Calculated properties

According to PET-OMAD-S (machine-learned potential), In4SbP3 (space group #221) has an E_form of 0.06 eV per atom.
At the HSE06 level, LaYSn2 (space group P4/mmm) shows an E_form of -0.75 eV per atom.
According to PET-OMat-S (machine-learned potential), V3Mn (space group #123) has an E_form of -0.17 eV per atom.
According to r2SCAN, CdZn2Se2Te (space group P3m1) has an E_form of -0.66 eV per atom.
According to SCAN+rVV10, Hf2TiCoV4Ge4 (space group #38) has an E_form of -0.46 eV per atom.
According to vdW-DF3-opt1, Ge3Sb2SeTe5 (space group #160) has an E_form of -0.10 eV per atom.
At the PET-OMAD-S (machine-learned potential) level, HfNb3P2 (space group #107) shows an E_form of -0.87 eV per atom.
At the PBEsol level, CaNbO3 (space group #161) shows an E_form of -2.88 eV per atom.
At the r2SCAN level, Mo3B4 (space group #71) shows an E_form of -0.43 eV per atom.
At the LDA level, Ir2PtNi (space group #47) (remark: doubtful: it includes the strain energy of another functional's geometry) shows an E_form of 0.09 eV per atom.
At the r2SCAN+D3(BJ) level, Na2TlNbO4 (space group #121) shows an E_form of -2.16 eV per atom.
According to BEEF-vdW, Ba2Ag5YSe5S (space group #8) has an E_form of -1.05 eV per atom.
According to HSE06, Zr4AgSnC2 (space group #187) (remark: doubtful: it includes the strain energy of another functional's geometry) has an E_form of -0.73 eV per atom.
At the rev-vdW-DF2 level, Ir2ZnAl (space group #123) shows an E_form of -0.53 eV per atom.
According to LDA, ZnAl2Se4 (zinc aluminum selenide) (space group #121) has an E_form of -0.81 eV per atom.
At the N12 level, orthorhombic-I zirconia (space group #61) (remark: doubtful: it includes the strain energy of another functional's geometry) shows an E_form of -3.41 eV per atom. Measurements on ZrO2 (phase not stated) find a formation enthalpy of -1098.2 kJ/mol.
According to r2SCAN+D3(BJ), Nb4Se3S5 (space group Cm) has an E_form of -1.14 eV per atom.
According to r2SCAN+D3(BJ), Al5N4Sb (space group #160) has an E_form of -1.19 eV per atom.
At the MS1 level, NaInGa2S4 (space group #87) shows an E_form of -0.69 eV per atom.
According to PBEsol, Ca2Zn4SiGe3 (space group Amm2) (remark: doubtful: it relaxed to a cell whose proportions differ from the given one's by over 8%) has an E_form of -0.34 eV per atom.
At the r2SCAN+rVV10 level, Ba2Ir2CoRhB4 (space group #21) shows an E_form of -0.49 eV per atom.
According to PBEsol, Pb3Mg2Se2Te3 (space group #44) has an E_form of -0.61 eV per atom.
At the PBEsol level, K2TeO4 (potassium tellurate) (space group #139) shows an E_form of -1.44 eV per atom.
According to r2SCAN, PbGe4 (space group #160) has an E_form of 0.15 eV per atom.